The etch step (*O)2SiF2 + H2O(g) → (*O)SiF2(OH) + *OH (H2O breaking the Si-O back bond; once the site has reacted with 1 HF) on amorphous SiO$_{2}$ surface with 4.1 fluorine atoms per square nanometer (at the Si atom initially bonded to two F (1.56, 1.57 Å) and two O (1.60, 1.60 Å), 1.60 Å bond cleaved, 1.45 nm² surface cell) was studied in transition-state theory on HSE06-D3(BJ)//r2SCAN+rVV10 (remark: r2SCAN+rVV10 missed its lab check on barriers; one patch of a glass that a learned potential made; one site of one small amorphous model; the surface is metastable, as it has a lower form), where its decadic logarithm of the barrier-crossing frequency per vacant site in s⁻¹ from the gas at 1 Torr and 25 °C equals -10.5, its decadic logarithm of the barrier-crossing frequency per vacant site in s⁻¹ from the gas at 1 Torr and 250 °C equals -5.2, its decadic logarithm of the barrier-crossing frequency per vacant site in s⁻¹ from the gas at 1 Torr and 600 °C equals -2.2, its log₁₀[k(25 °C)/s⁻¹] for reaction from the adsorbed complex equals -5.8, its log₁₀[k(250 °C)/s⁻¹] for reaction from the adsorbed complex equals 1.9 and its log₁₀[k(600 °C)/s⁻¹] for reaction from the adsorbed complex equals 5.9.